{"compound": "single Cs atom on freestanding monolayer 1H-WSe2 with an O_Se substitutional defect in the upper face", "method": "r2SCAN+rVV10", "remark": "not checked against measurements", "permeation barrier through the sheet from the upper side, relative to the adsorption site where the atom lands [eV]": 10.92, "energy barrier for penetration through the sheet from below, measured from the landing site [eV]": 10.30}
{"compound": "single Bi atom on freestanding monolayer 1H-MoTe2 with an O_Te substitutional defect in the upper face", "method": "rev-vdW-DF2 on r2SCAN+rVV10 geometries", "remark": "not checked against measurements; assumes that the spin changes freely", "permeation barrier through the sheet from the upper side, relative to the adsorption site where the atom lands [eV]": 2.90, "energy barrier for penetration through the sheet from below, measured from the landing site [eV]": 2.71}
{"compound": "one Cs atom on free-standing monolayer 1H-TaS2 with O in place of one S of the upper face", "method": "RPBE on rev-vdW-DF2 geometries", "remark": "not checked against measurements", "permeation barrier through the sheet from the upper side, relative to the adsorption site where the atom lands [eV]": 8.66, "energy barrier for penetration through the sheet from below, measured from the landing site [eV]": 8.47}
{"compound": "Re single atom + V_S(top) + V_S(bottom), nearest pair, in free-standing 1T-TiS2 monolayer", "method": "r2SCAN+rVV10", "remark": "not checked against measurements; the empty opening is metastable; a trap on the path costs more to leave; assumes that the spin changes freely", "penetration barrier through the sheet from the landing site [eV]": 0.96}
{"compound": "single Se atom on free-standing 1L h-BN with a single B vacancy rimmed by 3 substitutional O atoms", "method": "HSE06-D3(BJ) on r2SCAN+rVV10 geometries", "remark": "r2SCAN+rVV10 missed the one such barrier measured; bonds of the sheet break open; the atom probably desorbs more easily than it passes; partly strain, at r2SCAN+rVV10's lattice constant", "penetration barrier through the sheet from the landing site [eV]": 3.65}
{"compound": "one Sr atom on free-standing monolayer GaS with one S vacancy in the upper face", "method": "r2SCAN+rVV10", "remark": "not checked against measurements", "permeation barrier through the sheet from the upper side, relative to the adsorption site where the atom lands [eV]": 2.35, "energy barrier for penetration through the sheet from below, measured from the landing site [eV]": 2.11}
{"compound": "one Sc atom on a substrate-free InSe single layer with an isolated Se vacancy in the uppermost Se plane", "method": "rev-vdW-DF2 on r2SCAN+rVV10 geometries", "remark": "not checked against measurements", "permeation barrier through the sheet from the upper side, relative to the adsorption site where the atom lands [eV]": 0.78, "energy barrier for penetration through the sheet from below, measured from the landing site [eV]": 0.86}
{"compound": "one calcium atom on an unsupported 1T-phase HfS2 monolayer with one sulfur vacancy on the upper side", "method": "HSE06+rVV10 on r2SCAN+rVV10 geometries", "remark": "not checked against measurements; assumes that the spin changes freely", "permeation barrier through the sheet from the upper side, relative to the adsorption site where the atom lands [eV]": 3.25, "energy barrier for penetration through the sheet from below, measured from the landing site [eV]": 2.68}
{"compound": "Sc adatom on a free-standing 1H-MoSe2 monolayer with a V_Se2 column vacancy (top and bottom Se of the same column missing)", "method": "r2SCAN+rVV10", "remark": "not checked against measurements; leaving the opening costs more", "penetration barrier through the sheet from the landing site [eV]": 2.16}
{"compound": "one P atom on free-standing monolayer h-BN with a four-atom hole (one N and its three neighbours)", "method": "r2SCAN+rVV10", "remark": "r2SCAN+rVV10 missed the one such barrier measured; the atom falls into the opening, which then holds it; a hop in from further out wasn't calculated; leaving the opening costs more", "penetration barrier through the sheet from the landing site [eV]": 0.00}
{"compound": "single Ta atom on unsupported pristine trigonal-prismatic (1H) monolayer WSe2 at 2% equibiaxial tensile strain", "method": "r2SCAN+rVV10", "remark": "not checked against measurements; the top is a crossing of two electronic states; a trap on the path costs more to leave; assumes that the spin changes freely", "penetration barrier through the sheet from the landing site [eV]": 0.31}
{"compound": "one S atom on free-standing graphene with a 21.8° tilt boundary of pentagons and heptagons", "method": "r2SCAN+rVV10", "remark": "r2SCAN+rVV10 missed the one such barrier measured; bonds of the sheet break open; a lower site may be missing; the atom probably desorbs more easily than it passes", "penetration barrier through the sheet from the landing site [eV]": 5.26}
{"compound": "single Cd atom on freestanding 1H-WSe2 monolayer with two adjacent Se column vacancies (four Se atoms missing)", "method": "rev-vdW-DF2 on r2SCAN+rVV10 geometries", "remark": "not checked against measurements", "penetration barrier through the sheet from the landing site [eV]": 0.73, "penetration barrier through the sheet from the most stable site [eV]": 0.82}
{"compound": "one Sr atom on a free-standing 1H-WS2 sheet missing one complete WS_6 trigonal prism", "method": "r2SCAN+rVV10", "remark": "not checked against measurements; the empty opening is metastable; leaving the opening costs more", "penetration barrier through the sheet from the landing site [eV]": 0.97}
{"compound": "one lead atom on an unsupported 1T-phase TiS2 monolayer with one sulfur vacancy on the upper side", "method": "r2SCAN+rVV10", "remark": "not checked against measurements; assumes that the spin changes freely", "permeation barrier through the sheet from the upper side, relative to the adsorption site where the atom lands [eV]": 3.83, "energy barrier for penetration through the sheet from below, measured from the landing site [eV]": 3.72}
{"compound": "one zirconium atom on an unsupported 1T-phase PtS2 monolayer with one sulfur vacancy on the upper side", "method": "HSE06+rVV10 on r2SCAN+rVV10 geometries", "remark": "not checked against measurements; a trap on the path costs more to leave; from below, a trap on the path costs more to leave; assumes that the spin changes freely", "permeation barrier through the sheet from the upper side, relative to the adsorption site where the atom lands [eV]": 2.94, "energy barrier for penetration through the sheet from below, measured from the landing site [eV]": 0.42}
{"compound": "single Mn atom on unsupported pristine trigonal-prismatic (1H) monolayer WSe2 at 2% equibiaxial tensile strain", "method": "HSE06+rVV10 on r2SCAN+rVV10 geometries", "remark": "not checked against measurements; assumes that the spin changes freely", "penetration barrier through the sheet from the landing site [eV]": 1.23, "penetration barrier through the sheet from the most stable site [eV]": 0.76}
{"compound": "one Nb atom on free-standing monolayer 1H-WSe2 with two neighbouring empty Se columns", "method": "rev-vdW-DF2 on r2SCAN+rVV10 geometries", "remark": "not checked against measurements; leaving the opening costs more", "penetration barrier through the sheet from the landing site [eV]": 1.27}
{"compound": "one Sr adatom on free-standing monolayer h-BN with a four-atom hole (one N and its three neighbours) whose 6 rim atoms each carry one H", "method": "rev-vdW-DF2 on r2SCAN+rVV10 geometries", "remark": "not checked against measurements", "penetration barrier through the sheet from the landing site [eV]": 1.55}
{"compound": "isolated Re atom on defective free-standing ML 1H-NbS2 (one V_S, upper S sublayer)", "method": "r2SCAN+rVV10 on rev-vdW-DF2 geometries", "remark": "not checked against measurements; a trap on the path costs more to leave; from below, a trap on the path costs more to leave; noisy, as this method makes the sheet falsely magnetic", "permeation barrier through the sheet from the upper side, relative to the adsorption site where the atom lands [eV]": 1.52, "energy barrier for penetration through the sheet from below, measured from the landing site [eV]": 1.21}
{"compound": "single Re atom on freestanding monolayer 1H-WSe2 with an O_Se substitutional defect in the upper face", "method": "rev-vdW-DF2 on r2SCAN+rVV10 geometries", "remark": "not checked against measurements; a trap on the path costs more to leave; leaving the opening costs more", "permeation barrier through the sheet from the upper side, relative to the adsorption site where the atom lands [eV]": 0.25, "energy barrier for penetration through the sheet from below, measured from the landing site [eV]": 1.39}
{"compound": "Ca single atom + V_Se(top) + V_Se(bottom), nearest pair, in free-standing 1T-PtSe2 monolayer", "method": "r2SCAN+rVV10", "remark": "not checked against measurements; leaving the opening costs more", "penetration barrier through the sheet from the landing site [eV]": 1.34}
{"compound": "single B atom on free-standing monolayer 1H-MoS2 with two S vacancies, one per face, as close together as possible", "method": "HSE06-D3(BJ) on r2SCAN+rVV10 geometries", "remark": "r2SCAN+rVV10 missed the one such barrier measured; bonds of the sheet break open; only between two bound sites, not for getting free; leaving the opening costs more; partly strain, at r2SCAN+rVV10's lattice constant", "penetration barrier through the sheet from the landing site [eV]": 0.63}
{"compound": "Y/h-BN free-standing monolayer with a pentagon-heptagon grain boundary, tilt angle 21.8°, homoelemental N-N bonds (one Y atom)", "method": "rev-vdW-DF2 on r2SCAN+rVV10 geometries", "remark": "not checked against measurements; a trap on the path costs more to leave; from below, a trap on the path costs more to leave; the highest hop lies on one face, not in the crossing", "permeation barrier through the sheet from the upper side, relative to the adsorption site where the atom lands [eV]": 0.40, "energy barrier for penetration through the sheet from below, measured from the landing site [eV]": 0.72}